## dissociation of adsorbed cyclo[C(CH2CH3)CH2CH2CH2CH2CH] into cyclo[C(CH2CH3)CH2CH2CH2CHCH]* and H* on Ru(10-11)
optB88-vdW//rev-vdW-DF2 results
remark: the same calculation in rev-vdW-DF2 missed its lab check
barrier height from the adsorbed reactant to the transition state: 0.11 eV
apparent activation energy relative to the gas-phase reactant: -1.43 eV

## CH3C(CH3)OH(ads) → CH3C(CH2)OH(ads) + H(ads) on the Mo(110) surface
rev-vdW-DF2 results
remark: this method missed its lab check
barrier height from the adsorbed reactant to the transition state: 0.33 eV

## reaction Rh(C2H4)2(Cp)* → Rh(cyclo[CCHCHCHCH])(C2H4)2* + H* on Rh(111)
rev-vdW-DF2 results
remark: this method missed its lab check
barrier height from the adsorbed reactant to the transition state: 0.59 eV
apparent activation energy relative to the gas-phase reactant: -0.82 eV